Ge₅Sc₁₀Ta [Amm2, #38], middle pair; DFT-LDA (remark: doubtful: it includes the strain energy of another functional's geometry); defect–defect interaction energy (negative if attractive): 0.090 eV
Ge₂NiSr [Cmmm, #65], (100) slab, 6.2 Å film; WC; D(E) averaged from about 0.2 eV below to about 0.2 eV above E_F: 0.574 states/eV per atom